Calculated properties

r2SCAN+rVV10 predicts that Mg/W co-doped orthorhombic Pbcn Hf0.5Zr0.5O2 with 3.12% Mg and 3.12% W on the cation sites (stress-free, one quasi-random Hf15Zr15MgWO64 cell) has an effective coordination number of W of 5.7, a mean bond length of W of 1.912 Å, an effective coordination number of O of 2.8 and a mean bond length of O of 2.075 Å.